compound; symmetry; method; average interband ε₂ between 800 and 2500 nm
Zr3Se4; P63/m; r2SCAN+rVV10; 24
Sc2ZnAs; Amm2, orthorhombic; r2SCAN; 22
Zr2Bi; Cmcm; r2SCAN; 33
Pd7AgAs2; I4/mmm, tetragonal; r2SCAN; 39
Sr3Ag2Sb3; Cmcm; r2SCAN+rVV10; 9.3
LaCuON; P4/nmm, tetragonal; r2SCAN; 4.4
Y4SbTe7; P-4m2, tetragonal; r2SCAN+rVV10; 5.4
CaYRh2Ga; Imm2, orthorhombic; r2SCAN; 32
Gd2CoSi2; C2/m, monoclinic; r2SCAN; 23
MgInSi; P21/m, monoclinic; r2SCAN; 32
MgPdAu; P63/mmc, hexagonal; r2SCAN; 19
HfOsGe; P-62m, hexagonal; r2SCAN; 23